With r²SCAN+rVV10 + harmonic transition-state theory on rescaled rev-vdW-DF2 geometries and vibrations, we obtain for diffusion of subsurface S toward the Ti(0001) surface (absorbed S (up to 2.15 Å deep) to adsorbed, each in its lowest-energy site, 1.9 atoms/nm²) (remark: not checked against measurements; magnetic, but relaxed without spin; a whole plane shifted sideways, so it may depend on the slab's size; rough, as the saddle is mainly a motion of other atoms) a decimal logarithm of the rate constant k in reciprocal seconds at 200 °C of 10.5, a decimal logarithm of the rate constant k in reciprocal seconds at 300 °C of 10.9 and a decimal logarithm of the rate constant k in reciprocal seconds at 400 °C of 11.2. With HISS, we obtain for the Si_Al-V_N complex in w-aluminum nitride (spin state with total moment 1 μB for defect charge +3 and 0 μB for defect charge +2, metastable form of the defect at charge +3) (remark: one charge is never the lowest (negative U); the pair isn't bound at some charges; such values missed their lab check) a FWHM at 0 K of the luminescence from electron capture by a centre of charge +3 of 0.56 eV.